We ran DFT (r2SCAN) on the Sc_Si-B_C complex in 4H-SiC (4H polytype, charge 0, on the C site with 4 Si at 1.88 to 1.90 Å and the Si site with 4 C at 1.88 to 1.89 Å) (remark: such values missed their lab check) and found that its initial-state C 1s binding-energy shift from the perfect crystal (one atom 2.7 Å from the defect's centre) is -0.72 eV, its initial-state C 1s binding-energy shift from the perfect crystal (one atom 2.8 Å from the defect's centre, the lower in value of 2 sorts there) is -0.77 eV, its initial-state C 1s binding-energy shift from the perfect crystal (one atom 2.8 Å from the defect's centre, the higher in value of 2 sorts there) is -0.71 eV, its initial-state C 1s binding-energy shift from the perfect crystal (one atom 2.9 Å from the defect's centre) is 0.46 eV, its initial-state C 1s binding-energy shift from the perfect crystal (mean over 2 atoms 3.5 Å from the defect's centre, the lower in value of 2 sorts there) is 0.07 eV and its initial-state C 1s binding-energy shift from the perfect crystal (one atom 3.5 Å from the defect's centre, the higher in value of 2 sorts there) is 0.55 eV.
We ran DFT (r2SCAN) on the O_C-Ge_C complex in cubic diamond (C) (charge +2) (remark: such values missed their lab check; one k-point can split like atoms by about 0.3 eV) and found that its initial-state C 1s binding-energy shift from the perfect crystal (mean over 3 atoms 2.0 Å from the defect's centre) is 3.87 eV, its initial-state C 1s binding-energy shift from the perfect crystal (mean over 3 atoms 2.2 Å from the defect's centre) is 0.77 eV, its initial-state C 1s binding-energy shift from the perfect crystal (mean over 6 atoms 2.6 Å from the defect's centre) is 1.94 eV, its initial-state C 1s binding-energy shift from the perfect crystal (mean over 3 atoms 3.1 Å from the defect's centre) is 1.78 eV and its initial-state C 1s binding-energy shift from the perfect crystal (mean over 3 atoms 3.3 Å from the defect's centre) is 1.42 eV.